First-principles data

Formula; Space group; System; Functional; Remark; Isotropic ³¹P hyperfine coupling a [MHz]; Axial ³¹P hyperfine coupling b (A∥ = a + 2b) [MHz]
zinc-blende GaP; F-43m; O on P's site, charge 0, spin 1/2, about C3v symmetry, nucleus: P with 4 Ga at 2.35 to 2.36 Å, 2.36 Å from the atom with the most spin, mean of 3 alike; DD-PBE0 on HSE06 geometries; the isotropic part lacks core polarization; 69.7; 13.0